DFT results

HSE predicts that Zr on the In site adjacent to an O interstitial in bixbyite diindium trioxide (Ia-3, no. 206) (charge 0, spin 1/2, on the In site with 6 O at a mean 2.19 Å, about C1 symmetry, nucleus: In with 6 O at 2.09 to 2.22 Å, 3.8 Å from the atom with the most spin) (remark: this charge is never the stable one) has a ¹¹⁵In nuclear quadrupole coupling constant of 148 MHz, an EFG asymmetry parameter η of 0.79, a site spin magnetisation (Voronoi-cell integration) of 0.001 electrons, a local s-channel spin population (PAW-sphere projection) of -0.002 electrons and an atomic d spin population ρd (PAW sphere) of 0.002 electrons.